Relaxed structures from a DFT study of Ir on Ga's site in GaP (F-43m)

They can include metastable forms and reference structures, such as a clean host or a free molecule. Learned potentials proposed many of the starting structures, and made any amorphous part.

A periodic cell (Ga127IrP128, charge -1, net moment 3 μB), relaxed in HSE06:
256
Lattice="-10.9302 10.9302 10.9302 10.9302 -10.9302 10.9302 10.9302 10.9302 -10.9302" pbc="T T T"
Ga 10.951 8.217 -8.216
Ga 8.216 10.951 -8.216
P 6.834 6.834 -6.834
P 12.297 6.831 -6.83
P 9.566 9.566 -6.842
P 6.83 12.297 -6.83
Ga 5.468 5.469 -5.468
Ga 10.934 5.467 -5.466
Ga 8.205 8.205 -5.475
Ga 5.466 10.934 -5.466
P 6.832 4.101 -4.1
P 12.297 4.097 -4.097
P 4.1 6.833 -4.1
P 9.564 6.833 -4.101
P 6.833 9.565 -4.101
P 4.097 12.297 -4.097
Ga 5.462 2.735 -2.735
Ga 10.93 2.732 -2.731
Ga 16.405 2.725 -2.724
Ga 2.735 5.462 -2.735
Ga 8.199 5.468 -2.735
Ga 13.665 5.463 -2.731
Ga 5.467 8.199 -2.735
Ga 10.931 8.199 -2.736
Ga 2.731 10.931 -2.731
Ga 8.198 10.932 -2.736
Ga 5.462 13.666 -2.731
Ga 2.724 16.405 -2.725
P 6.827 1.366 -1.366
P 12.297 1.366 -1.365
P 17.772 1.364 -1.363
P 4.099 4.1 -1.367
P 9.563 4.099 -1.366
P 15.031 4.097 -1.365
P 1.366 6.828 -1.366
P 6.832 6.833 -1.367
P 12.296 6.831 -1.366
P 4.098 9.563 -1.366
P 9.564 9.565 -1.367
P 1.365 12.298 -1.365
P 6.831 12.297 -1.366
P 4.096 15.032 -1.365
P 1.363 17.772 -1.363
P 1.332 1.333 -1.332
Ir -0.001 0 0
Ga 5.453 0 0
Ga 10.93 0 0
Ga 16.407 0 0
Ga 2.713 2.714 -0.021
Ga 8.193 2.732 -0.001
Ga 13.666 2.732 0.002
Ga -0.001 5.453 0
Ga 5.463 5.464 -0.004
Ga 10.93 5.465 0
Ga 2.731 8.194 -0.001
Ga 8.198 8.199 0
Ga -0.001 10.93 0
Ga 5.465 10.93 0
Ga 2.731 13.666 0.002
Ga -0.001 16.407 0
P 1.332 -1.333 1.333
P -1.333 1.333 1.334
P 6.827 -1.366 1.367
P 12.297 -1.366 1.366
P 17.772 -1.364 1.364
P 4.088 1.364 1.364
P 9.562 1.366 1.366
P 15.032 1.366 1.367
P 1.363 4.088 1.364
P 6.828 4.097 1.366
P 12.296 4.099 1.367
P -1.367 6.828 1.367
P 4.097 6.829 1.366
P 9.563 6.831 1.367
P 1.365 9.562 1.366
P 6.831 9.564 1.367
P -1.366 12.298 1.366
P 4.098 12.297 1.367
P 1.366 15.033 1.367
P -1.364 17.772 1.364
Ga 5.462 -2.735 2.736
Ga 10.93 -2.732 2.732
Ga 16.405 -2.725 2.725
Ga 2.713 -0.021 2.714
Ga 8.193 -0.002 2.732
Ga 13.666 0.002 2.732
Ga -0.021 2.714 2.714
Ga 5.455 2.725 2.725
Ga 10.929 2.732 2.732
Ga 16.398 2.735 2.736
Ga -2.736 5.462 2.736
Ga 2.724 5.455 2.725
Ga 8.194 5.463 2.731
Ga 13.661 5.468 2.736
Ga -0.002 8.194 2.732
Ga 5.462 8.195 2.731
Ga 10.928 8.199 2.737
Ga -2.732 10.931 2.732
Ga 2.731 10.929 2.732
Ga 8.198 10.928 2.737
Ga 0.001 13.666 2.732
Ga 5.467 13.661 2.736
Ga -2.725 16.405 2.725
Ga 2.735 16.398 2.736
P 6.832 -4.101 4.101
P 12.297 -4.097 4.098
P 4.099 -1.367 4.1
P 9.563 -1.367 4.099
P 15.031 -1.366 4.097
P 1.364 1.364 4.089
P 6.828 1.366 4.097
P 12.296 1.367 4.099
P -1.368 4.1 4.1
P 4.095 4.096 4.096
P 9.563 4.097 4.098
P 15.027 4.101 4.101
P -4.101 6.833 4.101
P 1.365 6.828 4.097
P 6.829 6.83 4.098
P 12.295 6.833 4.102
P -1.367 9.563 4.099
P 4.097 9.563 4.098
P 9.563 9.564 4.103
P -4.098 12.297 4.098
P 1.366 12.297 4.099
P 6.833 12.296 4.102
P -1.366 15.032 4.097
P 4.1 15.027 4.101
Ga 5.468 -5.469 5.469
Ga 10.934 -5.467 5.467
Ga 2.735 -2.735 5.463
Ga 8.199 -2.736 5.468
Ga 13.665 -2.731 5.463
Ga -0.001 0 5.454
Ga 5.463 -0.004 5.464
Ga 10.93 0 5.465
Ga -2.736 2.735 5.463
Ga 2.724 2.725 5.456
Ga 8.194 2.731 5.463
Ga 13.661 2.735 5.468
Ga -5.469 5.469 5.469
Ga -0.005 5.464 5.464
Ga 5.461 5.462 5.462
Ga 10.925 5.467 5.467
Ga -2.736 8.199 5.468
Ga 2.73 8.195 5.463
Ga 8.194 8.195 5.468
Ga -5.467 10.934 5.467
Ga -0.001 10.93 5.465
Ga 5.466 10.926 5.467
Ga -2.732 13.666 5.463
Ga 2.735 13.661 5.468
P 6.834 -6.834 6.835
P 12.297 -6.831 6.831
P 4.1 -4.101 6.833
P 9.564 -4.102 6.834
P 1.366 -1.366 6.828
P 6.832 -1.367 6.833
P 12.296 -1.367 6.832
P -1.367 1.366 6.828
P 4.097 1.366 6.829
P 9.563 1.367 6.832
P -4.101 4.101 6.833
P 1.365 4.097 6.829
P 6.829 4.097 6.83
P 12.295 4.102 6.834
P -6.835 6.834 6.835
P -1.367 6.833 6.833
P 4.097 6.83 6.83
P 9.563 6.831 6.831
P -4.102 9.565 6.834
P 1.366 9.564 6.832
P 6.83 9.563 6.831
P -6.831 12.297 6.831
P -1.367 12.297 6.832
P 4.101 12.296 6.834
Ga 10.951 -8.217 8.217
Ga 8.205 -5.475 8.206
Ga 5.467 -2.736 8.2
Ga 10.931 -2.736 8.199
Ga 2.731 -0.002 8.194
Ga 8.198 -0.001 8.199
Ga -0.002 2.732 8.194
Ga 5.462 2.731 8.195
Ga 10.928 2.736 8.199
Ga -2.736 5.468 8.2
Ga 2.73 5.463 8.195
Ga 8.194 5.468 8.195
Ga -5.476 8.205 8.206
Ga -0.001 8.199 8.199
Ga 5.467 8.195 8.195
Ga 10.909 8.217 8.217
Ga -2.737 10.932 8.199
Ga 2.736 10.928 8.199
Ga 8.216 10.909 8.217
Ga -8.217 10.951 8.217
P 9.566 -6.842 9.567
P 6.833 -4.102 9.565
P 4.098 -1.367 9.564
P 9.564 -1.368 9.565
P 1.365 1.366 9.563
P 6.831 1.367 9.564
P -1.367 4.099 9.564
P 4.097 4.097 9.564
P 9.563 4.103 9.564
P -4.102 6.833 9.565
P 1.366 6.831 9.564
P 6.83 6.831 9.564
P -6.843 9.566 9.567
P -1.368 9.565 9.565
P 4.102 9.564 9.564
P 9.597 9.597 9.598
Ga 5.466 -5.467 10.935
Ga 2.731 -2.732 10.931
Ga 8.198 -2.736 10.932
Ga -0.001 0 10.931
Ga 5.465 0 10.931
Ga -2.732 2.732 10.931
Ga 2.731 2.732 10.93
Ga 8.198 2.736 10.929
Ga -5.467 5.467 10.935
Ga -0.001 5.465 10.931
Ga 5.466 5.467 10.926
Ga -2.737 8.199 10.932
Ga 2.736 8.199 10.929
Ga 8.216 8.217 10.91
Ga 8.216 -8.217 10.952
Ga -8.217 8.217 10.952
P 6.83 -6.831 12.298
P 4.097 -4.097 12.297
P 1.365 -1.366 12.298
P 6.831 -1.367 12.297
P -1.366 1.366 12.298
P 4.098 1.367 12.297
P -4.098 4.097 12.297
P 1.366 4.099 12.297
P 6.833 4.102 12.296
P -6.831 6.831 12.298
P -1.367 6.831 12.297
P 4.101 6.833 12.296
Ga 5.462 -2.731 13.666
Ga 2.731 0.002 13.667
Ga 0.001 2.732 13.667
Ga 5.467 2.735 13.662
Ga -2.732 5.463 13.666
Ga 2.735 5.468 13.662
P 4.096 -1.366 15.032
P 1.366 1.366 15.033
P -1.366 4.097 15.032
P 4.1 4.101 15.028
Ga 2.724 -2.725 16.406
Ga -0.001 0 16.408
Ga -2.725 2.725 16.406
Ga 2.735 2.735 16.399
P 1.363 -1.364 17.773
P -1.364 1.364 17.773

A periodic cell (Ga127IrP128, charge +1, net moment 1 μB), relaxed in DD-r2SCAN (10.7% exact exchange):
256
Lattice="-10.888 10.888 10.888 10.888 -10.888 10.888 10.888 10.888 -10.888" pbc="T T T"
P 9.525 9.526 -6.809
Ga 5.441 5.441 -5.441
Ga 8.161 8.161 -5.443
P 6.808 4.085 -4.084
P 12.248 4.092 -4.092
P 4.084 6.809 -4.084
P 9.528 6.808 -4.086
P 6.807 9.529 -4.086
P 4.092 12.248 -4.092
Ga 5.454 2.726 -2.719
Ga 10.887 2.728 -2.726
Ga 16.323 2.728 -2.727
Ga 8.169 5.446 -2.722
Ga 13.607 5.45 -2.726
Ga 2.725 5.454 -2.719
Ga 5.445 8.169 -2.722
Ga 10.888 8.168 -2.722
Ga 2.728 10.888 -2.726
Ga 8.167 10.889 -2.722
Ga 5.449 13.607 -2.726
Ga 2.728 16.323 -2.727
P 6.812 1.363 -1.361
P 12.246 1.365 -1.363
P 17.681 1.358 -1.359
P 4.108 4.108 -1.368
P 9.53 4.087 -1.361
P 14.967 4.085 -1.362
P 1.363 6.813 -1.361
P 6.814 6.815 -1.363
P 12.249 6.807 -1.361
P 4.086 9.53 -1.361
P 9.529 9.53 -1.362
P 1.364 12.247 -1.363
P 6.806 12.25 -1.361
P 4.085 14.968 -1.362
P 1.357 17.681 -1.359
P 1.377 1.377 -1.271
Ga 5.459 0.004 0.002
Ga 10.887 0 -0.001
Ga 8.172 2.726 0.001
Ga 13.605 2.725 0
Ga 2.775 2.775 0.024
Ga 10.889 5.447 0.001
Ga 0.004 5.459 0.002
Ga 5.461 5.462 0.007
Ga 2.725 8.172 0.001
Ga 8.172 8.172 0.003
Ga -0.001 10.888 -0.001
Ga 5.447 10.889 0.001
Ga 2.725 13.605 0
P 1.283 -1.283 1.284
P -1.284 1.283 1.284
P 6.81 -1.361 1.36
P 12.246 -1.364 1.363
P 4.101 1.372 1.359
P 9.529 1.364 1.363
P 14.965 1.361 1.36
P 1.372 4.101 1.359
P 6.813 4.09 1.363
P 12.248 4.087 1.364
P -1.362 6.811 1.36
P 4.089 6.814 1.363
P 9.53 6.809 1.364
P 1.363 9.53 1.363
P 6.808 9.53 1.364
P -1.364 12.246 1.363
P 4.086 12.248 1.364
P 1.361 14.965 1.36
Ga 5.443 -2.716 2.716
Ga 10.886 -2.726 2.726
Ga 16.316 -2.732 2.73
Ga 2.714 0.03 2.696
Ga 8.171 0.001 2.722
Ga 13.604 -0.001 2.722
Ga 19.061 -0.03 2.696
Ga 0.029 2.714 2.696
Ga 5.459 2.732 2.73
Ga 10.889 2.726 2.726
Ga 16.332 2.716 2.716
Ga -2.717 5.443 2.716
Ga 8.172 5.45 2.727
Ga 13.611 5.444 2.724
Ga 2.732 5.459 2.73
Ga 0 8.171 2.722
Ga 5.449 8.172 2.727
Ga 10.89 8.167 2.725
Ga -2.727 10.887 2.726
Ga 2.726 10.889 2.726
Ga 8.167 10.891 2.725
Ga -0.001 13.605 2.722
Ga 5.443 13.612 2.724
Ga 2.716 16.333 2.716
Ga -0.031 19.062 2.696
P 6.799 -4.08 4.08
P 12.247 -4.089 4.091
P 4.064 -1.357 4.058
P 9.528 -1.362 4.084
P 14.966 -1.361 4.083
P 1.361 1.362 4.079
P 6.809 1.361 4.083
P 12.247 1.362 4.084
P 17.711 1.357 4.058
P -1.357 4.064 4.058
P 4.086 4.086 4.084
P 9.528 4.089 4.091
P 14.975 4.08 4.08
P -4.081 6.8 4.08
P 1.36 6.81 4.083
P 6.807 6.808 4.088
P 12.25 6.808 4.09
P -1.362 9.528 4.084
P 4.089 9.529 4.091
P 9.528 9.529 4.088
P -4.09 12.247 4.091
P 1.361 12.248 4.084
P 6.807 12.251 4.09
P -1.361 14.966 4.083
P 4.08 14.976 4.08
P 1.356 17.712 4.058
Ga 5.44 -5.441 5.441
Ga 2.715 -2.716 5.435
Ga 8.162 -2.719 5.441
Ga 13.606 -2.722 5.447
Ga -0.001 0 5.442
Ga 5.434 0.005 5.432
Ga 10.887 0 5.444
Ga 16.341 -0.005 5.432
Ga -2.716 2.716 5.435
Ga 2.726 2.727 5.445
Ga 8.168 2.722 5.447
Ga 13.613 2.719 5.441
Ga -5.441 5.441 5.441
Ga 0.005 5.435 5.432
Ga 5.446 5.447 5.447
Ga -2.72 8.163 5.441
Ga 2.721 8.169 5.447
Ga 8.168 8.168 5.447
Ga -0.001 10.888 5.444
Ga -2.722 13.607 5.447
Ga 2.719 13.614 5.441
Ga -0.006 16.342 5.432
Ga 10.882 -5.449 5.453
Ga 10.893 5.449 5.453
Ga -5.449 10.883 5.453
Ga 5.448 10.893 5.453
P 6.802 -6.803 6.807
P 12.254 -6.813 6.821
P 4.078 -4.078 6.797
P 9.525 -4.08 6.805
P 1.359 -1.36 6.801
P 6.795 -1.36 6.796
P 12.249 -1.359 6.806
P -1.36 1.36 6.801
P 4.08 1.359 6.802
P 9.526 1.359 6.806
P -4.079 4.078 6.797
P 1.359 4.08 6.802
P 6.803 4.08 6.804
P 12.25 4.08 6.805
P -6.803 6.803 6.807
P -1.361 6.796 6.796
P 4.079 6.804 6.804
P 9.521 6.813 6.821
P -4.08 9.525 6.805
P 1.359 9.527 6.806
P 6.813 9.521 6.821
P -1.36 12.249 6.806
P -6.814 12.255 6.821
P 4.079 12.251 6.805
Ga 10.878 -8.162 8.183
Ga 8.159 -5.435 8.161
Ga 5.438 -2.719 8.162
Ga 10.886 -2.717 8.166
Ga 2.72 -0.001 8.166
Ga 8.159 0 8.162
Ga -0.001 2.72 8.166
Ga 5.442 2.719 8.166
Ga 10.889 2.717 8.166
Ga -2.72 5.439 8.162
Ga 2.718 5.442 8.166
Ga 8.162 5.434 8.169
Ga -5.436 8.16 8.161
Ga 0 8.16 8.162
Ga 5.433 8.162 8.169
Ga 10.897 8.162 8.183
Ga -8.163 10.878 8.183
Ga -2.717 10.886 8.166
Ga 2.716 10.89 8.166
Ga 8.162 10.898 8.183
P 9.53 -6.793 9.529
P 6.802 -4.08 9.526
P 4.081 -1.361 9.527
P 9.522 -1.359 9.525
P 1.358 1.358 9.526
P 6.801 1.358 9.527
P -1.362 4.081 9.527
P 4.073 4.073 9.525
P 9.524 4.075 9.527
P -4.08 6.803 9.526
P 1.357 6.801 9.527
P 6.779 6.78 9.52
P -6.794 9.53 9.529
P -1.359 9.523 9.525
P 4.075 9.525 9.527
P 9.51 9.511 9.617
Ga 8.175 -8.175 10.856
Ga 5.452 -5.452 10.882
Ga 2.725 -2.726 10.888
Ga 8.162 -2.717 10.888
Ga -0.001 0 10.89
Ga 5.44 -0.001 10.889
Ga -2.726 2.726 10.888
Ga 2.715 2.716 10.891
Ga 8.161 2.716 10.889
Ga -0.002 5.441 10.889
Ga 5.425 5.426 10.895
Ga 10.883 5.429 10.89
Ga -5.453 5.452 10.882
Ga 8.112 8.113 10.912
Ga -8.176 8.175 10.856
Ga -2.718 8.163 10.888
Ga 2.715 8.162 10.889
Ga 5.428 10.884 10.89
P 6.824 -6.825 12.247
P -6.825 6.825 12.247
P 9.515 6.787 12.247
P 6.786 9.516 12.247
P 4.09 -4.091 12.25
P 1.363 -1.363 12.251
P 6.801 -1.36 12.252
P -1.364 1.363 12.251
P 4.079 1.358 12.252
P -4.091 4.091 12.25
P 1.357 4.079 12.252
P 6.798 4.075 12.251
P -1.361 6.801 12.252
P 4.074 6.799 12.251
Ga 5.443 -2.724 13.612
Ga 2.72 -0.003 13.613
Ga -0.003 2.721 13.613
Ga 5.438 2.716 13.615
Ga -2.725 5.444 13.612
Ga 2.715 5.438 13.615
Ga 8.155 5.429 13.618
P 4.08 -1.363 14.978
P 1.359 1.359 14.976
P -1.363 4.08 14.978
P 4.08 4.08 14.976
P 6.801 6.802 14.972
Ga 2.721 -2.722 16.341
Ga -0.001 0 16.336
Ga -2.722 2.722 16.341
Ga 2.719 2.72 16.335
P 1.354 -1.355 17.712
P -1.355 1.355 17.712
Ir 0 0 21.695

A periodic cell (Ga127IrP128), relaxed in DD-r2SCAN (10.7% exact exchange):
256
Lattice="-10.888 10.888 10.888 10.888 -10.888 10.888 10.888 10.888 -10.888" pbc="T T T"
P 9.525 9.525 -6.827
Ga 8.168 8.168 -5.457
Ga 5.444 5.445 -5.443
P 6.816 4.089 -4.088
P 12.247 4.096 -4.096
P 4.089 6.817 -4.088
P 9.532 6.812 -4.093
P 6.812 9.532 -4.093
P 4.096 12.248 -4.096
Ga 5.461 2.734 -2.722
Ga 10.889 2.732 -2.728
Ga 16.328 2.723 -2.718
Ga 2.734 5.462 -2.722
Ga 8.176 5.453 -2.726
Ga 13.608 5.451 -2.728
Ga 5.452 8.176 -2.726
Ga 10.891 8.171 -2.729
Ga 2.731 10.89 -2.728
Ga 8.171 10.892 -2.729
Ga 5.45 13.609 -2.728
Ga 2.722 16.329 -2.718
P 6.814 1.366 -1.361
P 12.246 1.367 -1.362
P 17.682 1.355 -1.356
P 9.532 4.091 -1.362
P 14.967 4.087 -1.362
P 4.153 4.153 -1.376
P 1.365 6.815 -1.361
P 6.834 6.835 -1.366
P 12.249 6.81 -1.363
P 4.09 9.532 -1.362
P 9.535 9.536 -1.365
P 1.367 12.247 -1.362
P 6.809 12.25 -1.363
P 4.086 14.968 -1.362
P 1.354 17.683 -1.356
P 1.446 1.447 -1.219
Ga 5.454 0.009 0.003
Ga 10.887 0 -0.001
Ga 8.172 2.729 0
Ga 13.606 2.727 0.002
Ga 2.83 2.83 0.01
Ga 0.008 5.454 0.003
Ga 5.488 5.489 0.005
Ga 10.89 5.452 0.003
Ga 2.728 8.173 0
Ga 8.184 8.184 0.005
Ga -0.001 10.888 -0.001
Ga 5.451 10.891 0.003
Ga 2.727 13.607 0.002
P 12.245 -1.364 1.362
P 4.106 1.385 1.357
P 9.53 1.364 1.362
P 14.966 1.362 1.359
P 1.385 4.107 1.357
P 6.818 4.095 1.364
P 12.249 4.09 1.367
P 4.094 6.819 1.364
P 9.534 6.814 1.368
P 1.364 9.53 1.362
P 6.813 9.534 1.368
P 4.09 12.249 1.367
P 1.361 14.966 1.359
Ga 5.437 -2.716 2.716
Ga 10.887 -2.727 2.727
Ga 2.687 0.018 2.651
Ga 8.17 -0.001 2.72
Ga 13.605 0.001 2.72
Ga 19.088 -0.018 2.651
Ga 0.017 2.687 2.651
Ga 5.461 2.731 2.728
Ga 10.888 2.727 2.727
Ga 16.338 2.716 2.716
Ga -2.716 5.437 2.716
Ga 13.611 5.449 2.732
Ga 2.73 5.461 2.728
Ga 8.175 5.451 2.729
Ga -0.002 8.17 2.72
Ga 5.45 8.175 2.729
Ga 10.891 8.171 2.736
Ga -2.728 10.887 2.727
Ga 2.727 10.889 2.727
Ga 8.17 10.892 2.736
Ga 0.001 13.606 2.72
Ga 5.448 13.611 2.732
Ga 2.715 16.339 2.716
Ga -0.019 19.089 2.651
P 4.053 -1.348 4.041
P 17.722 1.348 4.041
P -1.349 4.054 4.041
P 1.348 17.722 4.041
P 6.798 -4.08 4.08
P 12.245 -4.089 4.094
P 9.527 -1.362 4.084
P 14.964 -1.359 4.083
P 1.362 1.363 4.061
P 6.811 1.359 4.083
P 12.248 1.362 4.084
P 4.086 4.087 4.081
P 9.53 4.089 4.094
P 14.977 4.08 4.08
P -4.081 6.798 4.08
P 1.358 6.812 4.083
P 6.807 6.808 4.089
P 12.251 6.813 4.102
P -1.363 9.528 4.084
P 4.088 9.53 4.094
P 9.53 9.531 4.101
P -4.089 12.246 4.094
P 1.362 12.248 4.084
P 6.812 12.251 4.102
P -1.36 14.965 4.083
P 4.08 14.978 4.08
Ga 5.443 -5.443 5.444
Ga 2.714 -2.715 5.42
Ga 8.161 -2.721 5.442
Ga 13.607 -2.718 5.445
Ga -0.001 0 5.42
Ga 5.426 -0.001 5.421
Ga 10.887 0 5.445
Ga 16.349 0.001 5.421
Ga -2.715 2.715 5.42
Ga 2.719 2.72 5.431
Ga 8.168 2.718 5.445
Ga 13.614 2.721 5.442
Ga -5.444 5.443 5.444
Ga -0.001 5.426 5.421
Ga 5.443 5.443 5.445
Ga -2.722 8.162 5.442
Ga 2.717 8.168 5.445
Ga -0.001 10.888 5.445
Ga -2.718 13.608 5.445
Ga 2.721 13.614 5.442
Ga 0 16.35 5.421
Ga 10.887 -5.451 5.46
Ga 10.888 5.451 5.46
Ga 8.165 8.166 5.455
Ga -5.451 10.888 5.46
Ga 5.45 10.889 5.46
P 6.803 -6.803 6.813
P 12.258 -6.81 6.827
P 4.075 -4.075 6.791
P 9.524 -4.08 6.808
P 1.358 -1.358 6.79
P 6.791 -1.36 6.792
P 12.248 -1.358 6.807
P -1.359 1.359 6.79
P 4.075 1.356 6.795
P 9.527 1.358 6.807
P -4.076 4.075 6.791
P 1.355 4.076 6.795
P 6.798 4.071 6.8
P 12.251 4.08 6.808
P -6.804 6.803 6.813
P -1.36 6.792 6.792
P 4.071 6.799 6.8
P 9.517 6.81 6.827
P -4.081 9.524 6.808
P 1.357 9.527 6.807
P 6.809 9.518 6.827
P -1.359 12.249 6.807
P -6.81 12.258 6.826
P 4.079 12.252 6.808
Ga 10.915 -8.171 8.218
Ga 8.165 -5.441 8.17
Ga 5.437 -2.721 8.16
Ga 10.886 -2.717 8.168
Ga 2.716 -0.004 8.159
Ga 8.156 -0.002 8.16
Ga -0.004 2.717 8.159
Ga 5.434 2.712 8.162
Ga 10.889 2.717 8.168
Ga -2.721 5.437 8.16
Ga 2.711 5.435 8.162
Ga 8.153 5.426 8.166
Ga -5.441 8.165 8.17
Ga -0.002 8.157 8.16
Ga 5.426 8.154 8.166
Ga 10.86 8.171 8.219
Ga -8.172 10.915 8.218
Ga -2.718 10.886 8.168
Ga 2.717 10.89 8.168
Ga 8.171 10.861 8.218
P 9.533 -6.795 9.532
P 6.801 -4.08 9.526
P 4.078 -1.362 9.525
P 9.52 -1.359 9.526
P 1.352 1.352 9.523
P 6.797 1.356 9.526
P -1.362 4.078 9.525
P 4.053 4.053 9.522
P 9.522 4.073 9.527
P 6.734 6.735 9.512
P -4.08 6.801 9.526
P 1.355 6.797 9.526
P -6.796 9.533 9.532
P -1.359 9.521 9.526
P 4.073 9.522 9.527
P 9.441 9.441 9.669
Ga 8.199 -8.2 10.869
Ga 5.456 -5.457 10.886
Ga 2.725 -2.725 10.891
Ga 8.16 -2.719 10.89
Ga -0.001 0 10.893
Ga 5.436 -0.003 10.891
Ga -2.726 2.725 10.891
Ga 2.703 2.704 10.893
Ga 8.159 2.715 10.888
Ga -0.003 5.436 10.891
Ga 5.399 5.4 10.893
Ga 10.879 5.434 10.891
Ga -5.457 5.457 10.886
Ga 8.057 8.058 10.898
Ga -8.2 8.2 10.869
Ga -2.72 8.161 10.89
Ga 2.714 8.159 10.888
Ga 5.433 10.879 10.891
P 9.645 -9.646 12.122
P -9.646 9.646 12.122
P 6.832 -6.832 12.241
P 9.526 -4.078 12.247
P -6.833 6.832 12.241
P 9.502 6.781 12.245
P -4.079 9.526 12.247
P 6.781 9.503 12.245
P 4.091 -4.091 12.252
P 1.362 -1.363 12.256
P 6.797 -1.361 12.255
P -1.364 1.363 12.256
P 4.074 1.354 12.256
P 9.523 1.358 12.25
P -4.092 4.091 12.252
P 1.353 4.074 12.256
P 6.793 4.069 12.252
P -1.362 6.798 12.255
P 4.068 6.793 12.252
Ga 5.438 -2.723 13.62
Ga 2.717 -0.003 13.624
Ga -0.004 2.717 13.624
Ga 5.436 2.713 13.617
Ga -2.724 5.439 13.62
Ga 2.712 5.437 13.617
Ga 8.157 5.427 13.616
Ga 5.426 8.157 13.616
P 4.075 -1.363 14.99
P 1.356 1.357 14.989
P -1.364 4.075 14.99
P 4.08 4.08 14.977
P 6.801 6.801 14.969
Ga 2.722 2.722 16.343
Ga 2.71 -2.71 16.368
Ga -0.001 0 16.364
Ga -2.711 2.71 16.368
P 1.348 -1.348 17.749
P -1.349 1.348 17.749
Ir -0.001 0 21.563
